Calculations on Y9Mg4Ir (P63/mmc) with r2SCAN yield a density of states at the Fermi energy of 0.75 per eV per atom.
Calculations on MgIr2O6 (P321) with r2SCAN yield a density of states at the Fermi energy of 0.47 per eV per atom.
With r2SCAN, we obtain for Pd6Ag5As (Immm) a density of states at the Fermi energy of 0.27 per eV per atom.
Calculations on Zr4SnGeC2 (P-6m2) with r2SCAN yield a density of states at the Fermi energy of 0.31 per eV per atom.
Calculations on Mg2Au4ZnIn (R-3m) with r2SCAN yield a density of states at the Fermi energy of 0.27 per eV per atom.
Calculations on ScZr2TiN4 (P2/m) with r2SCAN yield a density of states at the Fermi energy of 0.35 per eV per atom.
With r2SCAN, we obtain for Y5Co2Bi (I4/mcm) a density of states at the Fermi energy of 0.51 per eV per atom.
With r2SCAN, we obtain for Sr3Pd2Au2Ge4 (Immm) a density of states at the Fermi energy of 0.53 per eV per atom.
With r2SCAN, we obtain for Y4N3 (I4/mmm) a density of states at the Fermi energy of 0.29 per eV per atom.
Calculations on Sc2CrFeSi2C (Cm) with r2SCAN yield a density of states at the Fermi energy of 0.42 per eV per atom.
Calculations on BaLaS2 (R-3m) with r2SCAN+rVV10 yield a density of states at the Fermi energy of 0.41 per eV per atom.
Calculations on Ce2SnO2 (I4/mmm) with r2SCAN yield a density of states at the Fermi energy of 0.46 per eV per atom.
Calculations on V4Mo2Cr3 (P-3m1) with r2SCAN yield a density of states at the Fermi energy of 0.75 per eV per atom.
With r2SCAN, we obtain for Sr2MgIr4Sb3 (P-4m2) a density of states at the Fermi energy of 0.65 per eV per atom.
With r2SCAN, we obtain for La6Si11 (P21/c) a density of states at the Fermi energy of 0.38 per eV per atom.
Calculations on Cu3Ag (Imma) with r2SCAN yield a density of states at the Fermi energy of 0.28 per eV per atom.
With r2SCAN, we obtain for La2NiCu3 (Pmm2) a density of states at the Fermi energy of 0.75 per eV per atom.
With r2SCAN, we obtain for BaAl2Si2 (I4/mmm) a density of states at the Fermi energy of 0.19 per eV per atom.
Calculations on CuAgZn5 (P4/mmm) with r2SCAN yield a density of states at the Fermi energy of 0.27 per eV per atom.
Calculations on LaTiGe (P4/nmm) with r2SCAN yield a density of states at the Fermi energy of 0.51 per eV per atom.
With r2SCAN+rVV10, we obtain for LaBiSb (Cmce) a density of states at the Fermi energy of 0.26 per eV per atom.
Calculations on CeEuNi2Sn4 (Amm2) with r2SCAN yield a density of states at the Fermi energy of 0.60 per eV per atom.
With r2SCAN, we obtain for La3YMg (C2/m) a density of states at the Fermi energy of 0.86 per eV per atom.
Calculations on YIr2Al5 (Immm) with r2SCAN yield a density of states at the Fermi energy of 0.43 per eV per atom.